{"compound": "rhombohedral Bi2Te3", "system": "phosphorus substitutional on bismuth (P_Bi)", "method": "HSE06", "nearest-neighbor P-Te distance (charge state 0) [Å]": 2.57, "off-center distance of the P dopant, charge state 0 [Å]": 0.28}